DFT results

We ran r2SCAN shifted to the HSE06 gap on SrLu2O4 (Cmcm) and found that its direct absorption onset at α = 1 μm⁻¹ is 5.29 eV, its calculated excess of the optical onset over the energy gap is 0.59 eV, its direct absorption onset at α = 10 μm⁻¹ is 5.81 eV, its α_dir(589 nm) is 0.00 per μm and its ideal PCE at 0.5 μm absorber thickness (direct transitions only) is 0.0 %.
We ran r2SCAN+rVV10 shifted to the HSE06 gap on Fr2PuO2Cl4 (C2/m) and found that its direct absorption onset at α = 1 μm⁻¹ is 2.95 eV, its calculated excess of the optical onset over the energy gap is 0.17 eV, its direct absorption onset at α = 10 μm⁻¹ is 3.69 eV, its α_dir(589 nm) is 0.00 per μm and its ideal PCE at 0.5 μm absorber thickness (direct transitions only) is 3.3 %.
When TlInF3 (I4/mmm) is calculated with r2SCAN shifted to the HSE06 gap, the direct absorption onset at α = 1 μm⁻¹ is 4.43 eV, the calculated excess of the optical onset over the energy gap is 0.78 eV, the direct absorption onset at α = 10 μm⁻¹ is 4.47 eV, the α_dir(589 nm) is 0.00 per μm and the ideal PCE at 0.5 μm absorber thickness (direct transitions only) is 0.0 %.
We ran r2SCAN+rVV10 shifted to the HSE06 gap on Rb2Ag2MgBr6 (C2/m) and found that its direct absorption onset at α = 1 μm⁻¹ is 3.48 eV, its calculated excess of the optical onset over the energy gap is 0.25 eV, its direct absorption onset at α = 10 μm⁻¹ is 4.49 eV, its α_dir(589 nm) is 0.00 per μm and its ideal PCE at 0.5 μm absorber thickness (direct transitions only) is 1.2 %.
We ran r2SCAN+rVV10 shifted to the HSE06 gap on C5H6AgNO3 (P2_1) and found that its direct absorption onset at α = 1 μm⁻¹ is 4.94 eV, its calculated excess of the optical onset over the energy gap is 0.07 eV, its direct absorption onset at α = 10 μm⁻¹ is 5.87 eV, its α_dir(589 nm) is 0.00 per μm and its ideal PCE at 0.5 μm absorber thickness (direct transitions only) is 0.0 %.
We ran r2SCAN shifted to the HSE06 gap on Ra(IO3)2 (C2/c) and found that its direct absorption onset at α = 1 μm⁻¹ is 5.18 eV, its calculated excess of the optical onset over the energy gap is 0.09 eV, its direct absorption onset at α = 10 μm⁻¹ is 5.26 eV, its α_dir(589 nm) is 0.00 per μm and its ideal PCE at 0.5 μm absorber thickness (direct transitions only) is 0.0 %.
We ran r2SCAN shifted to the HSE06 gap on BaTi4O9 (Pmmn) and found that its direct absorption onset at α = 1 μm⁻¹ is 4.71 eV, its calculated excess of the optical onset over the energy gap is 0.28 eV, its direct absorption onset at α = 10 μm⁻¹ is 4.88 eV, its α_dir(589 nm) is 0.00 per μm and its ideal PCE at 0.5 μm absorber thickness (direct transitions only) is 0.0 %.
We ran r2SCAN+U shifted to the HSE06 gap on CoSn2F11 (Ibam) and found that its direct absorption onset at α = 1 μm⁻¹ is 3.30 eV, its calculated excess of the optical onset over the energy gap is 0.09 eV, its direct absorption onset at α = 10 μm⁻¹ is 4.57 eV, its α_dir(589 nm) is 0.00 per μm and its ideal PCE at 0.5 μm absorber thickness (direct transitions only) is 1.6 %.